harmonic transition-state theory on optB88-vdW//rev-vdW-DF2 run on reaction Rh(acac)(cod)* → Rh(CH3C(O)CHC(CH2)O)(cod)* + H* on Rh(211), acac: acetylacetonate, cod: 1,5-cyclooctadiene (remark: the same calculation in rev-vdW-DF2 missed its lab check on barriers) finished: log10 of the forward rate constant in s⁻¹ at 200 °C = 8.6, log10 of the forward rate constant in s⁻¹ at 300 °C = 9.3, log10 of the forward rate constant in s⁻¹ at 400 °C = 9.8, log10 of the reverse rate coefficient in s⁻¹ per surface site at 300 °C, for unit coverages of the reacting species = 4.8